Computed values

crystal	case	theory	remark	result
β-Si3N4(10-10) with 4.5 NH2 and 4.5 NH per nm²	etch step (*N)Si(OH)3 + H2O(g) → *NH + Si(OH)4(g) (H2O breaking the last Si-N back bond, with a neighbouring group of the surface as the proton's relay; once the site has reacted with 2 H2O; the site also has a dative bond to *NH2), 1.32 nm² cell	HSE06-D3(BJ)//r2SCAN+rVV10	other bonds change too	calculated E_LUMO − E_HOMO of the reacted thin slab (surface states counted, any gas product removed) 4.54 eV; vacuum-referenced energy of the slab's highest occupied state after reaction and desorption of any volatile product -5.44 eV; vacuum-aligned lowest unoccupied level of the product slab, free of gaseous products -0.90 eV
α-cristobalite SiO₂(101) at a single-silanol coverage of 4.9 groups/nm²	etch step (*NH)2(*O)SiF + HF(g) + HF(g) → (*NH)2SiF2 + *OH + HF(g) (HF breaking the Si-O back bond, with a second HF as the proton's relay; NH in place of two of the site's O neighbours), cell area 1.63 nm²	r2SCAN+rVV10	-	calculated E_g of the thin slab before reaction, surface states included 5.85 eV; calculated E_LUMO − E_HOMO of the reacted thin slab (surface states counted, any gas product removed) 5.76 eV
bare α-Al2O3(1-102)	etch step *Al + *OH + HCl(g) → *Al-Cl + H2O(g) (HCl turning OH into H2O; once the site has reacted with 1 HCl), 1.22 nm² cell	r2SCAN+rVV10	the saddle covers only a later part of the step	calculated electronic gap of the thin slab model at the TS geometry, counting surface states 4.66 eV
Si(110), with one H on each top Si atom	etch step (*Si)(*SiH)SiI2 + I2(g) → (*Si)SiI3 + *SiHI (I2 breaking the Si-Si chain bond; once the site has reacted with 1 HI), 1.25 nm² cell	HSE06-D3(BJ)//r2SCAN+rVV10	its k-points omit Γ, so the gap may be too wide	calculated E_g of the thin slab before reaction, surface states included 2.21 eV; energy of the highest occupied state of the initial slab, referenced to vacuum -5.83 eV; E_LUMO (slab, before reaction, vs. vacuum) -3.62 eV